Simulation summary

| formula | space group | case | method | remark | result |
|---|---|---|---|---|---|
| an extra V atom in amorphous W50Si20N30 | - | relaxed from the largest voids, mean over sites | r²SCAN | a learned potential made the glass | net atomic charge of V from Bader analysis, saddle point of the easiest hop 1.05 e; Bader volume of V at the transition state of the easiest hop 9.9 Å3; V magnetic moment at the saddle point of the easiest hop 0.6 Bohr magnetons; minimum V–neighbour separation at the saddle point of the most facile hop 1.95 Å |
| Ni$_{3}$Si | Pm$\bar{3}$m | added V atom, having replaced one Ni by kick-out, that Ni pushed off its site | r²SCAN | - | net Bader charge of vanadium 1.16 e; magnetic moment on the V atom 1.04 Bohr magnetons; relaxation volume ΔV$_{rel}$ 22.7 Å3; d$_{min}$(V-Ni) 2.46 Å; d$_{min}$(V-Si) 2.60 Å |
| an extra V atom in amorphous TiB2 | - | relaxed from the largest voids, mean over sites | r²SCAN | a learned potential made the glass | net atomic charge of V from Bader analysis, saddle point of the easiest hop 0.90 e; Bader volume of V at the transition state of the easiest hop 10.9 Å3; V magnetic moment at the saddle point of the easiest hop 0.9 Bohr magnetons; minimum V–neighbour separation at the saddle point of the most facile hop 2.11 Å |